Calculated properties

HCl-adsorbed a-HfO2 (0.8 HCl/nm², initially bare surface), lateral cell area of 1.20 nm² by r2SCAN+rVV10 (remark: one patch of a glass that a learned potential made) → valence band maximum of the slab's upper half relative to vacuum -7.13 eV, LUMO level of the upper half of the slab relative to vacuum -2.76 eV
initially unpassivated AlN(10-10) with fluorine adsorbed to an areal density of 6.5 atoms/nm², lateral cell area of 0.93 nm² by r2SCAN+rVV10 (remark: a rebuilt layer, which a real surface needn't reach) → valence band maximum of the slab's upper half relative to vacuum -6.23 eV, LUMO level of the upper half of the slab relative to vacuum -3.81 eV